4H-SiC, manganese incorporated on the carbon sublattice, 4H, C(k) site, charge state +2, 3 unpaired electrons, off-center Mn resembling an interstitial-vacancy pair, free-carrier scattering neglected, defect concentration 1×10²⁰ cm⁻³, directionally averaged / HSE06 (partly with r2SCAN force constants) + T-matrix and Boltzmann transport (remark: the same calculation in r2SCAN missed its lab check on dopants that give free carriers; the defect's scattering is probably a little low; leaves out scattering by the defect's spin or reorientation; from a small supercell, whose images affect the defect strongly) / phonon thermal conductivity degradation (T = 300 K) 68 % / extra thermal resistivity at T = 300 K 4.5 m K/kW
adlayer of atomic Sc on Sc/Si-terminated ScSi(010) (axes c < a < b), 1.16 nm² cell / RPBE//rev-vdW-DF2 (remark: not checked against measurements) / mean formation energy per adsorbate under Sc-rich conditions (μ_Sc of the bulk solid) at 0.9 nm⁻² 1.39 eV / mean formation energy per adsorbate under Sc-rich conditions (μ_Sc of the bulk solid) at 6.9 nm⁻² 0.17 eV
amorphous InGaZnO4, O atom (neighbours Ga at 1.88 Å (which has 5 O), Zn at 1.96 Å (3 O), In at 2.07 Å (4 O); 2.64 Å from the defect) at an O vacancy (charge +1; the missing O was bonded to 1 In, 1 Ga and 1 Zn; nearest metals Ga at 1.7 Å, Zn at 2.1 Å, In at 2.2 Å, Zn at 2.8 Å and Zn at 3.0 Å) / r2SCAN (remark: a learned potential made the glass; this form is never the stable one in HSE06) / atomic s spin population ρs in the PAW sphere 0.002 electrons / atomic p spin population (PAW sphere) 0.052 electrons
amorphous In-Ga-Zn oxide (In:Ga:Zn = 4:1:1), O atom (bonded to 4 In; 3.42 Å from the defect) at an O vacancy (charge +2; the missing O was bonded to 3 In and 1 Zn; nearest metals In at 2.4 Å, In at 2.6 Å, Zn at 2.6 Å, In at 2.7 Å and In at 3.3 Å) / LAK on r2SCAN geometries (remark: such values missed their lab check; a learned potential made the glass) / ¹⁷O quadrupolar coupling constant C_Q 1.76 MHz
interstitial O at the Σ7 (321)[-111] symmetric tilt grain boundary in CsCl-type RuAl, 1.0 solute atoms per nm² / r2SCAN (remark: not checked against measurements) / minimum E_seg with respect to an equivalent bulk RuAl site (negative if bound) -1.01 eV
wurtzite GaN with Mg on 16.7% of the cation sites and Ti on 16.7% of the cation sites, stress-free, one quasi-random Ga32Mg8Ti8N48 cell / r2SCAN (remark: not checked against measurements) / kt² 3.4 %
gas-phase reaction Ta(NtBu)(OiPr)3 → Ta(NtBu)(OH)(OiPr)2 + propene / ωB97M(2)//PBE0-D3(BJ) (remark: not checked against measurements) / ΔrH(298 K) 77.7 kJ mol⁻¹
gaseous SO2F⁻, singlet, anion of: fluorodioxosulfur / ωB97X-D3(BJ) / S–O distance (center to ligand) 1.465 Å / S-F internuclear distance 1.739 Å / F–S–O angle 100 deg / O–S–O interatomic angle 113 deg
GaEt3 adsorbed on bare α-Al2O3(0001), coverage 0.73 per nm², reacted: split into GaC4H10 (on Al and O) and C2H5 (on Al), 1 Ga-C bond opened / rev-vdW-DF2//r2SCAN+rVV10 (remark: not checked against measurements; other products may be lower) / reactive adsorption energy from the gas (negative if exothermic) -2.43 eV
Mn–Rh pair (neutral atoms, isolated), lowest electronic state found, relative to the separate atoms / scalar-relativistic ωB97M-V (remark: not checked against measurements) / V(r = 1.2 Å) 38.24 eV / V(r = 1.3 Å) 22.63 eV / V(r = 1.4 Å) 13.56 eV / V(r = 1.5 Å) 7.934 eV / V(r = 1.6 Å) 4.114 eV / V(r = 1.8 Å) 0.474 eV
clean cobalt (0001) surface, tetrakis(dimethylamido)molybdenum adsorbed, 0.84 nm² cell / transition-state theory on rev-vdW-DF2//r2SCAN+rVV10 (remark: this method missed its lab check on desorption; crowded by its periodic images) / Arrhenius activation energy Ea,des for desorption of the intact molecule, T = 250 °C 2.43 eV / log10[k_des,mol (s⁻¹)] at 150 °C -6.4 / log10[k_des,mol (s⁻¹)] at 250 °C -0.9 / log10[k_des,mol (s⁻¹)] at 350 °C 2.8 / log10[k_des,mol (s⁻¹)] at 450 °C 5.5
reaction Mo((CH3)3CN)2(N(CH3)2)2* → Mo((CH3)3CN)2(N(CH3)2)* + N(CH3)2* on Mo(321) / r2SCAN+rVV10//rev-vdW-DF2 (remark: the same calculation in rev-vdW-DF2 missed its lab check) / barrier height from the adsorbed reactant to the transition state 0.13 eV / apparent activation energy relative to the gas-phase reactant -5.18 eV
interstitial H in amorphous In-Zn oxide (In:Zn = 2:1), 168-atom sample no. 4 / DD-PBE0 + transition-state theory with r2SCAN prefactors (remark: a learned potential made the glass; the activation energy is too high, to judge by measurements) / log10 of the defect diffusion coefficient in cm²/s for charge state +1 at 100 °C -19.7 / log10 of the defect diffusion coefficient in cm²/s for charge state +1 at 200 °C -15.8 / log10 of the defect diffusion coefficient in cm²/s for charge state +1 at 300 °C -13.3 / log10 of the defect diffusion coefficient in cm²/s for charge state +1 at 400 °C -11.6
Sn₃Ba₄O₁₀ in I4/mmm / LDA / static relative permittivity (at 0 K) 19
molecular O₂ interstitial defect in a-In₂O₃, Fermi level at the conduction band minimum, against O2 gas / HSE06 (remark: a learned potential made the glass; not checked against measurements, and a related check on crystals missed; without dispersion) / s.d. of the q = 0 defect formation energy (DFE) among sites next to voids 0.21 eV / s.d. of the q = -1 defect formation energy (DFE) among sites next to voids 0.43 eV / s.d. of the q = -2 defect formation energy (DFE) among sites next to voids 0.46 eV
dual cation-doped m-ZrO₂ (P21/c) with La on 6.25% and Ti on 3.12% of cation sites and charge-compensating vacancies on 1.56% of O sites, stress-free, one quasi-random Zr29La2TiO63 cell / PBEsol (remark: not checked against measurements) / mean optical dielectric constant 5.29
bare NiAl(110), surface Al atom (bonded to 6 Ni and 2 Al, and to 2 F of the adsorbate; 0.5 Å above the adsorbate-free surface's top heavy atom) beside reacted WF6 (split into F5W (on Al and Ni) and F (on Al)), coverage 1.08 per nm² / r2SCAN ΔSCF on r2SCAN+rVV10 geometries (remark: its lab check passed, but had no case like this; other products may be lower) / Al 2p3/2 CLS relative to the substrate component 1.24 eV / Al 2p3/2 core-level shift excluding final-state screening, relative to the same line of the substrate 1.12 eV / final-state (screening) contribution to the Al 2p3/2 binding energy shift from the substrate line 0.12 eV
amorphous oxide with a metal composition of In:Ga:Zn = 2:1:1, O atom (bonded to 2 In, 1 Ga and 1 Zn; 3.94 Å from the defect) at an O vacancy (charge +2; the missing O was bonded to 1 In and 2 Ga; nearest metals In at 2.0 Å, Ga at 2.6 Å, Ga at 2.7 Å, Zn at 3.1 Å and Zn at 3.3 Å) / HSE06 on r2SCAN geometries (remark: such values missed their lab check; a learned potential made the glass) / ¹⁷O quadrupolar coupling constant C_Q 2.07 MHz
Ru in P63/mmc, free-standing 0.62 nm diameter [2-1-10] nanowire, 6 atoms per repeat / r2SCAN (remark: magnetic here, unlike the bulk, perhaps spuriously; functionals differ widely on its moments) / maximum atomic magnetic moment 0.52 μB / min. on-site moment μ_min (negative if antiparallel to μ_max) -0.18 μB / sum of local magnetic moments per 6-atom cell 1.80 μB
the first intermediate in the aqueous cleavage of the Si-O bond of SiF3-OSiH3 (a cluster model of SiO2) by HF2⁻ with NH4⁺, 3 further explicit waters, etchant at 1 mol/L, its parts already together, associative path; at this point: adduct / B3LYP-D4/C-PCM / interatomic distance r(Si-O) for the bond to the departing group 1.641 Å
F⁺ fragment ion production via e⁻ + IrFCl₂ → IrCl₂ + F⁺ + 2e⁻ in the gas phase / PBE0-D3(BJ)//ωB97X-D3(BJ) (remark: not checked against measurements) / thermodynamic energy threshold E_thr at 0 K 20.64 eV
hydroxylated anatase TiO2(001), with 4.7 terminal OH per nm², after replacing 4.7 OH per nm² by Cl, 1.28 nm² cell / r2SCAN+rVV10 (remark: from a provisional projection) / initial mean ICOHP of intact Ti–O backbonds, surface Ti later bonded to 1 added Cl -4.51 eV / final-state average ICOHP of the unbroken back bonds to O of surface Ti atoms having 1 added Cl neighbours -4.51 eV
Zr(NH₂)₂⁻ + NH₂ channel of dissociative attachment to Zr(NH₂)₃ in the gas phase / ωB97M-V//ωB97X-D3(BJ) (remark: not checked against measurements) / thermodynamic energy threshold E_thr at 0 K 4.00 eV
an extra Li atom in densified amorphous SiO2, charge 0, mean over cells / PBEsol on r2SCAN geometries (remark: not checked against measurements; the glass is a bond-switching model; charge or spin leaves the guest in some cells) / barrier to diffuse 10 Å from its lowest-energy site 0.84 eV
TiSi2 in Fddd, (010) surface, C54 structure, axes b < a < c, 16.7 Å slab, relaxed in the 1×1 cell, cut between atomic planes 1.20 Å apart, with Ti and Si outermost on both sides / r2SCAN / electron work function 3.8 eV [experiment: TiSi2 (Fddd): work function 4 eV]
non-crystalline HfO₂ carrying 6.7 OH per nm² of surface, Cl atom (bonded to Hf of the surface) of reacted HCl (split into Cl (on Hf) and H (on O)), coverage 0.84 per nm² / r2SCAN on r2SCAN+rVV10 geometries (remark: one small patch, and a learned potential made the glass; other products may be lower) / ground-state partial charge on Cl from Bader analysis -0.74 e / q_Bader(Cl) with the core hole (hole charge included) 0.05 e / adsorbate Bader electron gain in the core-hole state (overstates charge transfer) 0.21
BCl₃ on Si(111) terminated by one CH₃ group per surface Si atom, coverage 0.87 per nm², intact / RPBE-D3//r2SCAN+rVV10 (remark: not checked against measurements) / E_ads (negative for stable adsorption) -0.27 eV
β-gallium oxide in C2/m, hydrogen at an interstitial site (Hᵢ), in its lowest form at each charge / HSE06 (remark: not checked against measurements) / relaxation volume at charge +1, Fermi level at the top of the valence band 2.9 Å3 / relaxation volume ΔV_rel of the +1 charge state, Fermi energy at the conduction band edge 10.3 Å3 / slope of defect formation energy vs. (001) biaxial tensile strain, charge state +1, Fermi level at VBM -39 meV/% / slope of defect formation energy vs. tensile strain, uniaxial stress along [100], charge +1, Fermi level at the valence band edge -18 meV/%
adsorbed CHC on Al₃Sc(111) (mixed Al/Sc termination, N precoverage 13.8 nm⁻²), 1.16 nm² cell / rev-vdW-DF2 (remark: this method missed its lab check on clean surfaces; the surface itself rearranges; the layer rearranges into a lower form than its reference; the layer is metastable) / energy of formation from CH₄(g) and H₂(g) 3.05 eV / ΔE_ads relative to the clean surface (positive = weaker adsorption) 0.09 eV
a-InZnO (In:Zn = 5:1), In atom (bonded to 4 O; to 5 O without the defect; 2.57 Å from the defect) at an O vacancy (charge 0; the missing O was bonded to 4 In; nearest metals In at 2.1 Å, In at 2.2 Å, In at 2.6 Å, In at 2.7 Å and Zn at 3.3 Å) / HSE06 on r2SCAN geometries (remark: such values missed their lab check, which had only other elements; a learned potential made the glass; the structure isn't a minimum in HSE06) / ¹¹⁵In quadrupolar coupling constant C_Q 370 MHz
gas-phase ion-pair dissociation e⁻ + SiCl₃(NCO) → SiCl₂(NCO)⁺ + Cl⁻ + e⁻ / B2GP-PLYP-D3(BJ)//ωB97X-D3(BJ) (remark: not checked against measurements) / thermodynamic energy threshold E_thr at 0 K 8.78 eV
non-crystalline SiO₂ with 4.1 surface OH groups per square nanometer, tetrakis(tert-butoxo)hafnium adsorbed on a full inhibitor layer of butylphosphonic acid (bound by BuPO3H2 + OH* → PC4H10O3* + H2O; 3.4 per nm²), less one molecule per cell,, 1.45 nm² cell, gas at 10 Pa / transition-state theory on ωB97M-V//r2SCAN+rVV10 (remark: not checked against measurements; one patch of a glass that a learned potential made; the slab has a lower form; with estimated vibrations) / log10 of the equilibrium fractional coverage by the intact molecule at 250 °C, ignoring reactions -7.3